First-principles data

[DFT (r2SCAN)] ordered Cu2Cd0.5Hg0.5Cl4 (Amm2, no. 38), with the lattice vectors of Cu4CdHgBr8: directional harmonic mean hole mass ⟨1/m_h*⟩⁻¹ = 1.203 m_e
[r²SCAN+rVV10] C14H6Mn2O6 (P-1), at 1.5 GPa (remark: doubtful): directional harmonic mean hole mass ⟨1/m_h*⟩⁻¹ = 9.294 m_e
[GLLB-SC] Al3GaSe6 (Cm): directional harmonic mean hole mass ⟨1/m_h*⟩⁻¹ = 0.569 m_e
[DFT (r2SCAN)] CaPb3Ge2O8 (C2, no. 5), uniaxial strain ∥ [010]: +1% (remark: doubtful): directional harmonic mean hole mass ⟨1/m_h*⟩⁻¹ = 1.657 m_e
[DFT-PBEsol] strontium indium oxide (Ama2, no. 40), +0.75% (001) biaxial strain: directional harmonic mean hole mass ⟨1/m_h*⟩⁻¹ = 1.165 m_e, strain energy per atom = 0.573 meV atom⁻¹, average in-plane stress (tensile positive) = 0.801 GPa
[DFT (r2SCAN)] ZrSi4C5 (R3m): directional harmonic mean hole mass ⟨1/m_h*⟩⁻¹ = 0.372 m_e
[DFT (r2SCAN)] Y2TaN3O (Immm, no. 71): directional harmonic mean hole mass ⟨1/m_h*⟩⁻¹ = 0.303 m_e
[DFT (r2SCAN)] silver monochloride (R3m, no. 160): directional harmonic mean hole mass ⟨1/m_h*⟩⁻¹ = 0.922 m_e
[DFT (LDA)] C10H6Cl6N2O2 (P-1, no. 2) (remark: doubtful): directional harmonic mean hole mass ⟨1/m_h*⟩⁻¹ = 4.808 m_e
[DFT (LDA)] C6H28N6S6Ge2 (P-1, no. 2) (remark: doubtful: the cell isn't fully relaxed): directional harmonic mean hole mass ⟨1/m_h*⟩⁻¹ = 9.310 m_e
[hybrid DFT (HSE06)] strontium molybdate(VI) (I41/amd, no. 141) (remark: doubtful: two programs disagree under PBEsol): directional harmonic mean hole mass ⟨1/m_h*⟩⁻¹ = 9.317 m_e
[rVV10] thiourea (thiocarbamide) (Pnma, no. 62), at 2 gigapascals (remark: doubtful): directional harmonic mean hole mass ⟨1/m_h*⟩⁻¹ = 1.068 m_e
[DFT-PBEsol] CaZrSeO6 (P312), +1.6% biaxial strain in the (11-20) plane, other dimensions held (remark: doubtful): directional harmonic mean hole mass ⟨1/m_h*⟩⁻¹ = 5.565 m_e
[DFT (r2SCAN)] La2ScInO6 (P21/c, no. 14), at 3 gigapascals (remark: doubtful): directional harmonic mean hole mass ⟨1/m_h*⟩⁻¹ = 1.312 m_e
[LMBJ] Ca2SbH (P4/nmm): directional harmonic mean hole mass ⟨1/m_h*⟩⁻¹ = 0.607 m_e
[DFT-PBEsol] ZnAl2Se2S2 (P-4) (remark: doubtful): directional harmonic mean hole mass ⟨1/m_h*⟩⁻¹ = 0.498 m_e
[rev-vdW-DF2] alpha-La2WO6: directional harmonic mean hole mass ⟨1/m_h*⟩⁻¹ = 3.692 m_e
[DFT-PBEsol] zinc-blende cadmium(II) selenide, +2.25% [111] uniaxial strain, lateral dimensions fixed: directional harmonic mean hole mass ⟨1/m_h*⟩⁻¹ = 0.128 m_e, strain energy per atom = 3.340 meV atom⁻¹, uniaxial normal stress (compression negative) = 1.839 GPa [experimental value: unstrained CdSe (P63mc): hole mass 0.6 m_e (density-of-states)]
[DFT (r2SCAN)] In2MnZnF6 (Fm-3m) (remark: doubtful): directional harmonic mean hole mass ⟨1/m_h*⟩⁻¹ = 2.003 m_e
[TASK] RbMgP (P4/nmm): directional harmonic mean hole mass ⟨1/m_h*⟩⁻¹ = 0.859 m_e
[GLLB-SC] stannic sulfide (Fd-3m, no. 227), at 2 gigapascals: directional harmonic mean hole mass ⟨1/m_h*⟩⁻¹ = 0.848 m_e
[MS0] Mg6SnO8 (Fm-3m, no. 225), -1.5% (001) biaxial strain (remark: doubtful): directional harmonic mean hole mass ⟨1/m_h*⟩⁻¹ = 1.498 m_e
[DFT (LDA)] N (P-1), +1.5% uniaxial strain along [010], other dimensions held (remark: doubtful): directional harmonic mean hole mass ⟨1/m_h*⟩⁻¹ = 5.027 m_e
[DFT-PBEsol] Nb3VO10 (Pm, no. 6): directional harmonic mean hole mass ⟨1/m_h*⟩⁻¹ = 2.142 m_e